Computed values

With harmonic transition-state theory on r2SCAN+rVV10//rev-vdW-DF2, we obtain for the reaction H2* + F* → HF* + H* on Mo(110) precovered with 8.0 O per nm² (1.12 nm² cell) (remark: the same calculation in rev-vdW-DF2 missed its lab check on clean surfaces' barriers) a log10 of the forward rate constant in s⁻¹ (200 °C, per site at unit coverages) of 1.4, a log10 of the forward rate constant in s⁻¹ (300 °C, per site at unit coverages) of 2.9, a log10 of the forward rate constant in s⁻¹ (400 °C, per site at unit coverages) of 4.0 and a log10 of the backward rate constant in s⁻¹ (300 °C, per site at unit coverages) of 9.2.

With PBE0-D3(BJ)//ωB97X-D3(BJ), we obtain for dissociative electron attachment to gas-phase PH producing P⁻ and H (remark: not checked against measurements) a thermochemical threshold energy at 0 K of 2.29 eV.

Calculations on interfacial Cu in the Ir(111)/Si₃N₄(0001) coincidence interface (beta polymorph of Si₃N₄) (one solute atom per 1.60 nm², matched at 25:3 surface cells, rotated by 30°, Si3N4 strained by 3.2% and 3.2%) with RPBE (remark: the same calculation in r2SCAN missed its lab check; an idealized interface, with no sites tried inside the Si3N4; includes a transfer of charge that parted faces wouldn't have) yield a Rice-Wang change in the work of separation per solute atom (negative if embrittling) (solute on the Si3N4 fracture surface) of 1.20 eV.

With PBEsol on r2SCAN geometries, we obtain for Ir on Ti's site in amorphous Ru50Ti50 (mean over sites) (remark: the same calculation in r2SCAN missed its lab check; a learned potential made the glass; only 1 site gave a value; sites were chosen for an easy hop of the host's atom) an activation energy of the vacancy hop relative to Ti's own (barrier difference less binding) of 0.50 eV.